monoclinic hafnium oxide (P2₁/c), point defect Feᵢ, charge 0, spin 1, about C1 symmetry, nucleus: Hf with 7 O at 2.10 to 2.24 Å and 1 Fe at 2.73 Å, 2.73 Å from the atom with the most spin
functional: PBEsol on HSE06 geometries
integrated spin magnetization in the atom's Voronoi volume: -0.046 electrons

silicon, point defect Ag_Si, charge -2, spin 1/2, about C1 symmetry, nucleus: Si with 3 Si at 2.31 to 2.36 Å and 1 Ag at 2.40 Å, 3.79 Å from the atom with the most spin
functional: DFT-HSE06
integrated spin magnetization in the atom's Voronoi volume: 0.141 electrons
net s-electron spin within the atom's projector augmented-wave sphere: 0.012 electrons
local p-channel spin population (PAW-sphere projection): 0.051 electrons
d-orbital spin population in the atom's PAW sphere: 0.001 electrons

4H-silicon carbide, point defect Ni_Si, 4H polytype, charge -1, spin 3/2, on the hexagonal site of Si, about C3v symmetry, nucleus: Ni with 4 C at 1.97 to 1.99 Å, part of the defect and with the most spin
functional: PBEsol on HSE06 geometries
integrated spin magnetization in the atom's Voronoi volume: 1.381 electrons

sinoite (disilicon dinitride oxide), C_N-V_N pair, charge +3, spin 1/2, about C1 symmetry, nucleus: Si with 1 O at 1.56 Å, 1 N at 1.64 Å and 1 C at 1.75 Å, 1.75 Å from the atom with the most spin
functional: PBEsol on HSE06 geometries
integrated spin magnetization in the atom's Voronoi volume: 0.018 electrons

germanium, point defect V_Ge, at the measured lattice, charge -2, spin 1, about C3v symmetry, nucleus: Ge with 4 Ge at 2.46 to 2.52 Å, 4.44 Å from the atom with the most spin, mean of 3 alike
functional: DFT-HSE06
remark: the ground state is unsure; probably depends on the cell's size; sensitive to the k-mesh
integrated spin magnetization in the atom's Voronoi volume: 0.018 electrons
net s-electron spin within the atom's projector augmented-wave sphere: 0.002 electrons
local p-channel spin population (PAW-sphere projection): 0.010 electrons

β-Si3N4 (P63/m), P on Si's site, charge -2, spin 1/2, about C1 symmetry, nucleus: Si with 4 N at 1.72 to 1.74 Å, 5.18 Å from the atom with the most spin
functional: DD-PBE0 on HSE06 geometries
remark: this charge is never the stable one
integrated spin magnetization in the atom's Voronoi volume: 0.001 electrons

zinc-blende SiGe, B_Si-V_Si pair, an ordered alloy, charge -1, spin 1, about Cs symmetry, nucleus: Si with 4 Ge at 2.40 to 2.41 Å, 9.67 Å from the atom with the most spin, mean of 2 alike
functional: PBEsol on HSE06 geometries
integrated spin magnetization in the atom's Voronoi volume: 0.018 electrons

monoclinic HZO (Pc), point defect Cu_Hf, polar orthorhombic phase, Hf and Zr in alternate (001) planes, charge -2, spin 1/2, about C1 symmetry, nucleus: Hf with 7 O at 2.04 to 2.30 Å, 3.65 Å from the atom with the most spin
functional: DD-PBE0 on HSE06 geometries
integrated spin magnetization in the atom's Voronoi volume: 0.002 electrons

monoclinic IGZO (P2/m), Ga_Zn-Oᵢ pair, Ga and Zn ordered in rows, charge 0, spin 1/2, about C1 symmetry, nucleus: O with 2 Ga at 1.81 to 1.88 Å, part of the defect and with the most spin
functional: r2SCAN on HSE06 geometries
remark: this charge is never the stable one
integrated spin magnetization in the atom's Voronoi volume: 0.523 electrons

α-quartz silica, point defect Ag_Si, charge -2, spin 1/2, about C2 symmetry, nucleus: O with 1 Si at 1.56 Å and 1 Ag at 1.99 Å, 1.99 Å from the atom with the most spin, mean of 2 alike
functional: r2SCAN on HSE06 geometries
integrated spin magnetization in the atom's Voronoi volume: 0.115 electrons

cubic diamond (carbon), point defect Mg_C, charge -1, spin 1/2, about C3v symmetry, nucleus: C with 4 C at 1.52 to 1.54 Å, 3.68 Å from the atom with the most spin, mean of 3 alike
functional: r2SCAN on HSE06 geometries
integrated spin magnetization in the atom's Voronoi volume: 0.010 electrons